At the B2GP-PLYP-D3(BJ)//ωB97X-D3(BJ) level, the gas-phase dissociative electron attachment e⁻ + SiMe3(OMe) → SiMe3 + OCH3⁻ (remark: not checked against measurements) shows a thermochemical onset at 0 K of 3.53 eV. According to r2SCAN-D4//ωB97X-D3(BJ), electron-impact cracking of Y(SH)2 gas to Y(SH)⁺ + SH + 2e⁻ (remark: not checked against measurements) has a thermochemical onset at 0 K of 9.85 eV.